Computed values

* BiAgBaTe3 in P21/m: r²SCAN+rVV10 atomic volume 34 Å3/atom
* AgCaF3(11-20) in R3c, 5.9 Å film: DFT-r2SCAN EA 3.0 eV
* ordered InP0.25As0.75(010) in Cm, 6.4 Å film: DFT-r2SCAN avg. NN distance r_NN 2.590 Å, z_max − z_min of the slab's atomic positions 4.826 Å, shortest interatomic distance 2.520 Å
* KHBr2 in I4/mcm, substitutional S impurity at the Br site (SBr), 1 in 16: r²SCAN+rVV10 total spin magnetic moment of the cell 1 Bohr magnetons, largest local spin magnetic moment μ_spin 0.169 Bohr magnetons
* tricalcium tungstate in R-3: DFT-HSE06 formation enthalpy -2.9 eV per atom; vs lab value: Ca3WO6 (P21/c): formation enthalpy -2930.5 kJ/mol, or -3.0372 eV/atom (298 K)
* ordered Y2Ru3Si0.5Ge4.5 in P-1, close pair: DFT-PBEsol pairwise interaction energy ΔE_int (positive = repulsive) -0.004 eV
* Nb2WCo8Al in R3m, Re substituting for W, 1 in 4: DFT-PBEsol electronic density of states near the Fermi level (within about 0.4 eV) 1.382 states/eV per atom, spin polarisation near the Fermi level -8.27 %, largest local spin magnetic moment μ_spin 0.475 Bohr magnetons
* Mg2Si in Pnma, Ge substituting for Si, 1 in 16: DFT (LDA) electronic density of states near the Fermi level (within about 0.4 eV) 0.233 states/eV per atom
* YSc6GaN8 in Pmm2, neutral Y-on-Sc antisite (site 5 of 6), 32-atom cell, from the pure elements: DFT-r2SCAN (remark: doubtful: the cells may differ in a second way, such as a distortion that only some of them made, so their differences needn't come from the stated change) defect formation energy 1.1 eV
* Al3Ga4N5P2 in Cm, neutral vacant Al site (VAl) (site 1 of 3), 28-atom cell, from the pure elements: SOGGA (remark: doubtful: it includes the strain energy of another functional's geometry) defect formation energy 3.5 eV
* IrYO4 in P21/c: SevenNet-0 (machine-learned potential) wavenumber of the lowest-lying optical phonon at the Brillouin zone centre (negative if imaginary) 55.15 cm^-1
* La4Mg5Ca in P4/mmm: vdW-DF-cx computed energy band gap 0.0 eV
* MnCo2Ni12 in C2/m: vdW-DF2 formation enthalpy 0.0 eV per atom
* AlMo in Fd-3m: r²SCAN+SOC (remark: doubtful: it includes the strain energy of another functional's geometry) formation enthalpy -0.2 eV per atom
* AuCo2Zr2 in P4/mbm, neutral vacant Co site (VCo), 30-atom cell: DFT-r2SCAN electronic density of states near the Fermi level (within about 0.4 eV) 0.850 states/eV per atom
* In2GaAl2As5 in Imm2: DFT-HSE06 atomic volume 25 Å3/atom
* Sn2InAu4 in Pbam, substitutional Zn impurity at the In site (ZnIn), 1 in 4: DFT-PBEsol energy of substitution 0.3 eV
* RbFr5H2Cl4 in Cm, middle pair: DFT-r2SCAN computed largest gap near E_F 3.133 eV, computed occupied-unoccupied gap 3.133 eV
* MgLi2I4 in Cmmm, neutral vacant I site (VI) (5-fold site), 42-atom cell: r²SCAN+rVV10 total spin magnetic moment of the cell 1 Bohr magnetons, largest local spin magnetic moment μ_spin 0.088 Bohr magnetons
* FrTl2Cl3 in I4/mmm: DFT-HSE06 m_e* 0.55 m0
* TiCl2 in C2/m, sheet, 2 layers: HSEsol EA 4.2 eV
* GaIrSc(100) in Pnma, 12.6 Å film: optB86b-vdW (remark: doubtful: it includes the strain energy of another functional's geometry) γ_surf 1.7 J m-2
* HgZnO2 in I-42d, (110) surface, 8.8 Å film: DFT-HSE06 ionization potential 7.0 eV
* Pt6CaB2(10-11) in P6/mmm, 10.8 Å film: DFT-r2SCAN E_vac − E_F 5.0 eV
* Ta5C2N3 in Cm: DFT-r2SCAN unit-cell parameter a 7.714 Å, b-axis length 2.981 Å, lattice constant c 10.04 Å
* InSbSe2 in R-3m, (11-20) surface, 6.2 Å film: r²SCAN+rVV10+SOC ionization potential 4.0 eV
* In2Li2SiS6 in Cc, neutral In-on-Li antisite (InLi) (site 2 of 2), 44-atom cell, from the pure elements: MS-PBEl (remark: doubtful: it includes the strain energy of another functional's geometry) defect formation energy 2.9 eV
* CaMnCl6 in C2, sheet, 2 layers: r²SCAN+rVV10 avg. NN distance r_NN 2.334 Å, height difference Δz between the highest and lowest atoms 8.370 Å, average interlayer spacing 5.603 Å
* ReMo3S4Se4 in P3m1, substitutional Te impurity at the Se site (TeSe) (site 3 of 4), 1 in 12: DFT (LDA) (remark: doubtful: it includes the strain energy of another functional's geometry) energy of substitution 0.8 eV
* Sc2GeSe in R-3m, (10-10) surface, 6.6 Å film: DFT-HSE06 electronic density of states near the Fermi level (within about 0.2 eV) 0.442 states/eV per atom
* InAlO3 in Pnma: rSCAN (remark: doubtful: it includes the strain energy of another functional's geometry) formation enthalpy -2.6 eV per atom
* D03 Fe3Ge, substitutional Ca impurity at the Fe site (CaFe) (next to 4 Fe and 4 Ge), 1 in 24: DFT-r2SCAN unit-cell parameter a 5.851 Å, average distance from the dopant site to its 8 nearest neighbors 2.722 Å, per-atom volume change ΔV/V_0 5.221 %